Simulation summary

r²SCAN+rVV10 run on MoCl₅ on (1×1)-H/Co(0001), H at fcc sites, molecular adsorbate, areal density 1.19 nm⁻² (remark: partly dissociated, with a bond stretched by over 18%) finished: shortest Cl(adsorbate)-Co(surface) bond length = 2.45 Å, largest Mo-Cl bond length change upon adsorption = 0.515 Å
rev-vdW-DF2 run on SiH₂Cl₂* on Co/Si-terminated CoSi(100) precovered with 20.5 Co*/nm², 1.17 nm² of surface per periodic cell (remark: it may split as it lands) finished: shortest adsorbate-to-substrate Cl–Co bond distance = 2.44 Å, length of the Cl–Si bond in the adsorbed state = 2.08 Å, length of the Si–H bond in the adsorbed state = 1.48 Å